Calculated properties

La2NbO8Ta (space group C2, no. 5), +1.6% equibiaxial strain in (100) by DFT-PBEsol (remark: doubtful) -> mean electron effective mass 3.01 m_e
AlC2InMo4 (space group P-6m2, no. 187) by N12-SX -> density of states within about 0.2 eV of the Fermi level 0.422 states/eV per atom
AlNb4 (space group Fmmm, no. 69) by DFT-r2SCAN -> longest distance from Nb to its first shell of neighbours 3.405 Å
H4MnO2F2 (space group C2/m) by r²SCAN+rVV10 -> onset of strong absorption (10 per μm) 7.020 eV, reflectance at 589 nm 4.264 %, refractive index at 589 nm 1.520, extinction coefficient at 589 nm 0.000, refractive index at 193 nm 1.698, extinction coefficient at 193 nm 0.080
Ga2VZn (space group I-4m2, no. 119), +2.4% [001] uniaxial strain by DFT-PBEsol -> volume 14.3 Å³/atom
Co2Mo (space group I41/amd, no. 141), in the TaCo2 lattice by DFT-r2SCAN -> density of states within about 0.4 eV of the Fermi level 0.990 states/eV per atom, spin polarisation near the Fermi level -7.49 %, largest spin moment on one atom 1.272 μB
SrO (space group Pm-3m), at 5 GPa by DFT-PBEsol -> mean electron effective mass 0.47 m_e; vs experimental value: SrO (Fm-3m) at ambient pressure: electron mass = 0.77 m_e (polaron, Hall mobility)
CdH12O9Te (space group R3, no. 146), in the MgH12TeO9 lattice by MACE-MPA-0 (machine-learned potential) -> elastic constant C44 8.16 GPa, Poisson's ratio (Hill average) 0.350, longitudinal speed of sound in a polycrystal 4.454 km/s, transverse speed of sound in a polycrystal 2.142 km/s, elastic Debye temperature 341.7 K
C2H6Zn (space group P21/c, no. 14), in the C2H6Hg lattice by HSE06+D3(BJ) -> calculated smallest direct gap 5.473 eV
HfZr2Pt4Bi4 (space group I-42m), +1.12% shear strain between [100] and [001] by mBEEF -> calculated band gap 0.40 eV
PtSnTe6Zr (space group Cm, no. 8) by DFT-PBEsol -> formation energy -0.42 eV/atom
B2Ga2P3Sb (space group R3m, no. 160), +1.5% equibiaxial strain in (0001) by DFT-HSE06 -> calculated smallest direct gap 1.162 eV, hole mass (harmonic mean over directions) 0.239 m_e, energy relative to the unstrained cell 5.816 meV/atom, mean in-plane stress, positive in tension 3.434 GPa
Fe2Ni9Cu (space group P4/mmm) by EAM (force field) -> shear modulus (Hill average) 73.70 GPa, Young's modulus (Hill average) 192.0 GPa, elastic constant C11 211.9 GPa, elastic constant C12 136.7 GPa, elastic constant C13 137.6 GPa, elastic constant C33 208.4 GPa
Hf2Nb3WN6 (space group Amm2) by DFT-r2SCAN -> formation energy -1.27 eV/atom
Bi2LaLi2Na (space group P-3m1, no. 164) by GW (G0W0@HSE06) -> calculated smallest direct gap 1.380 eV
AgIn5 (space group I4/mcm, no. 140), external pressure of 2 GPa by r²SCAN+D3(BJ) -> volume 23.5 Å³/atom